Computed values

Within ωB97M-V//ωB97X-D3(BJ), the gas-phase dissociation SeH(NHtBu)⁺ → Se(NHtBu)⁺ + H (remark: not checked against measurements; the ion is at best metastable) is found to have a ΔE_diss(0 K) of 2.77 eV.

Within ωB97M-V//ωB97X-D3(BJ), the gas-phase dissociation SnMe3(NMe2)⁺ → SnMe3 + NMe2⁺ (rearranged) (remark: not checked against measurements) is found to have a ΔE_diss(0 K) of 1.47 eV.

Within ωB97M-V//ωB97X-D3(BJ), the gas-phase dissociation ZrF4(NCMe)⁻ (rearranged) → ZrF3(NCMe) + F⁻ (NCMe: acetonitrile) (remark: not checked against measurements; the ion may have a lower form) is found to have a ΔE_diss(0 K) of 3.70 eV.

the gas-phase dissociation AlMe2(hmds)⁻ → AlMe2 + hmds⁻ (hmds: bis(trimethylsilyl)amido) was studied in ωB97M-V//ωB97X-D3(BJ) (remark: not checked against measurements; the ion is at best metastable), where its ΔE_diss(0 K) equals 2.22 eV.

Within ωB97M-V//ωB97X-D3(BJ), the gas-phase dissociation V(NtBu)Cl3⁻ → V(NtBu)Cl2⁻ + Cl (remark: not checked against measurements; the double hybrid and the other functionals disagree) is found to have a ΔE_diss(0 K) of 3.92 eV.

Within ωB97M-V//ωB97X-D3(BJ), the gas-phase dissociation ZrCp(NMe2)3⁺ → ZrCp(NMe2)2 + NMe2⁺ (rearranged) (remark: not checked against measurements) is found to have a ΔE_diss(0 K) of 2.63 eV.

the gas-phase dissociation V(OH)(OEt)3⁺ → V(OH)(OEt)2⁺ + OEt was studied in ωB97M-V//ωB97X-D3(BJ) (remark: not checked against measurements; a structure keeps a stray imaginary mode), where its ΔE_diss(0 K) equals 3.15 eV.

Within ωB97M-V//ωB97X-D3(BJ), the gas-phase dissociation CrO2(NEtMe)2⁻ → CrO(NEtMe)2 + O⁻ (remark: not checked against measurements; the double hybrid and the other functionals disagree) is found to have a ΔE_diss(0 K) of 5.31 eV.

Within ωB97M-V//ωB97X-D3(BJ), the gas-phase dissociation Mn(EtCp)(OH)⁻ → Mn(OH) + EtCp⁻ (remark: not checked against measurements; spin-contaminated) is found to have a ΔE_diss(0 K) of 2.01 eV.

Within ωB97M-V//ωB97X-D3(BJ), AsH2(NiPr2)⁺(g) → AsH2(g) + NiPr2⁺(g, rearranged) (remark: not checked against measurements; the ion is at best metastable) is found to have a ΔE_diss(0 K) of -0.59 eV.

the gas-phase dissociation YCp2H⁻ → YCp2 + H⁻ was studied in ωB97M-V//ωB97X-D3(BJ) (remark: not checked against measurements), where its ΔE_diss(0 K) equals 2.67 eV.

Within ωB97M-V//ωB97X-D3(BJ), the gas-phase dissociation MgCp(OSiMe3)⁺ (rearranged) → Mg(OSiMe3)⁺ (rearranged) + Cp (remark: not checked against measurements) is found to have a ΔE_diss(0 K) of 1.99 eV.

Within ωB97M-V//ωB97X-D3(BJ), the gas-phase dissociation TiH(vinyl)3⁺ (rearranged) → TiH(vinyl)2 + C2H3⁺ (remark: not checked against measurements; unsure, as CCSD(T) disagrees) is found to have a ΔE_diss(0 K) of 5.51 eV.

the gas-phase dissociation AsMe2(OSiMe3)⁺ → AsMe2 + OSiMe3⁺ (rearranged) was studied in ωB97M-V//ωB97X-D3(BJ) (remark: not checked against measurements), where its ΔE_diss(0 K) equals 1.72 eV.

the gas-phase dissociation SbCl3(NMe3)⁻ → SbCl2(NMe3) + Cl⁻ was studied in ωB97M-V//ωB97X-D3(BJ) (remark: not checked against measurements), where its ΔE_diss(0 K) equals 1.44 eV.

Within ωB97M-V//ωB97X-D3(BJ), rearranged Co(SiH3)(CO)3⁺ → Co(CO)3 + SiH3⁺ in the gas phase, with the charge carried off by SiH3⁺ (remark: not checked against measurements; unsure, as CCSD(T) disagrees; the double hybrid and the other functionals disagree) is found to have a ΔE_diss(0 K) of 2.83 eV.